First-principles data

surface step TiF4* + Al* → TiF3* + AlF* on the Al-terminated Al3Ti(110) surface carrying 17.1 preadsorbed Al per nm², A = 1.4 nm² by rev-vdW-DF2 (remark: a structure isn't fully relaxed; the surface itself rearranges; the barrier may be too low, as DFT didn't follow the whole path; DFT didn't follow the whole path) → length of the breaking Ti-F bond in the transition state 1.95 Å, d_TS(F-Al), forming bond 3.69 Å, imaginary frequency of the transition state (magnitude, rigid slab) 28 cm⁻¹, net Bader charge of the adsorbate at the transition state -0.93 e, ZPVE correction to the forward barrier height -0.01 eV